[r²SCAN] BaC2O4 [P-1]: mean atomic volume = 13.7 Å³ per atom
[r2SCAN + SOC] Y12Ge5S28 [P1]: spin splitting ΔE_VB = 9 meV, k-linear spin-splitting coefficient of the valence band = 0.10 eV Å, conduction-band spin splitting Δ_c = 0.00 meV